Calculated properties

formula & symmetry & case & theory & remark & result \\
\hline
tetragonal TiVAs & I4/mmm & - & DFT-r2SCAN & - & bulk elastic modulus 166 GPa \\
Na3Co2S4 & Cm & - & DFT-r2SCAN & - & maximum on-site magnetic moment 2.10 μB; saturation magnetisation μ_0M_s 0.00 T; abs(P(E$_{F}$)) 0.0 %; FM stabilisation energy against the most favourable competing order -58 meV per magnetic atom \\
rhombohedral NaFeO$_{3}$ & R-3 & - & DFT-PBEsol & - & O p character of the valence band edge 73 % \\
cubic ScTaRu$_{2}$ & Fm-3m & - & DFT-r2SCAN & - & net magnetic moment μ 0.00 Bohr magnetons per atom \\
trigonal Hf$_{2}$NS$_{2}$ & P-3m1 & - & r2SCAN+rVV10 & - & net magnetic moment μ 0.00 Bohr magnetons per atom \\
monoclinic BaLaFe$_{2}$ON$_{3}$ & C2/m & - & DFT-r2SCAN & - & calculated band-gap energy 0.81 eV \\
monoclinic KCu$_{3}$S$_{2}$ & C2/m & - & DFT-r2SCAN & - & ε$_{elec}$ from r2SCAN 7.29 \\
Ba4P2O & Cmce & - & DFT-HSE06 & - & calculated smallest direct gap 1.62 eV \\
CsC2N3 & R3 & no spin & DFT-r2SCAN & - & modulus of rigidity 31 GPa; E-modulus 77 GPa \\
hexagonal ScMn$_{6}$Ga$_{2}$Sn$_{4}$ & P6/mmm & - & DFT-r2SCAN & the magnetic order is undecided & net magnetic moment μ 1.60 Bohr magnetons per atom \\
orthorhombic Th$_{2}$RuSi$_{3}$ & Imm2 & - & DFT-r2SCAN & - & ρ$_{calc}$ 8.73 g/cm3; formation energy ΔE$_{cp}$ relative to the most competing phases 51 meV atom⁻¹; cohesive energy (E$_{coh}$) 6.17 eV/atom; total DOS at the Fermi energy 0.45 per eV per atom \\
Tl3TaS4 & I-43m & - & DFT-r2SCAN & - & ρ$_{calc}$ 6.59 g/cm3; formation energy ΔE$_{cp}$ relative to the most competing phases -56 meV atom⁻¹; cohesive energy (E$_{coh}$) 4.05 eV/atom \\